{"formula": "F6In2MgV", "sg": "Fm-3m", "xc": "r²SCAN+U", "total magnetic moment per atom [μB/atom]": 0.30}
{"formula": "HgRuF6", "sg": "P-1", "xc": "DFT (r2SCAN)", "total magnetic moment per atom [μB/atom]": 0.25}